[DFT-PBE] HoZn2 in Imma: bulk elastic modulus = 68 GPa
[DFT-PBE] ZrPdAuSi2 in I-4m2: bulk elastic modulus = 153 GPa
[DFT-r2SCAN] tetragonal Mo₃B in P422: bulk elastic modulus = 277 GPa
[DFT-PBE] YCo2B2 in I4/mmm: bulk elastic modulus = 144 GPa
[DFT-r2SCAN] hexagonal Re₃Ti₃Si₂B in P6̄2m, treated as non-magnetic: bulk elastic modulus = 246 GPa
[DFT-r2SCAN] alpha-copper indium diselenide: bulk elastic modulus = 61 GPa; vs measured: bulk modulus = 75 GPa
[DFT-r2SCAN] orthorhombic LaF₃ (lanthanum fluoride) in Pnma: bulk elastic modulus = 99 GPa; vs measured: LaF3 (phase not stated): bulk modulus = 160.5 GPa (high-pressure phase)
[DFT-r2SCAN] orthorhombic PtLi₄N₂ in Immm: bulk elastic modulus = 53 GPa
[DFT-r2SCAN] trigonal Be₄MoTa in P3̄m1: bulk elastic modulus = 188 GPa
[r2SCAN+rVV10] PtSi2As2 in Cc: bulk elastic modulus = 125 GPa
[r2SCAN+rVV10] orthorhombic BiAgK₂ in Cmcm: bulk elastic modulus = 19 GPa
[DFT-r2SCAN] rhombohedral Cd₂Pt₂La₄As₅ in R3̄m: bulk elastic modulus = 83 GPa
[DFT-PBE] trigonal Ga₃Ni₄Co₂Nb₃ in P3̄m1: bulk elastic modulus = 184 GPa
[DFT-r2SCAN] CoBe4Si in F-43m: bulk elastic modulus = 166 GPa
[r2SCAN+rVV10] CuTe2Cl in P21/c: bulk elastic modulus = 23 GPa
[r2SCAN+rVV10] Ti2ClF5 in Amm2: bulk elastic modulus = 38 GPa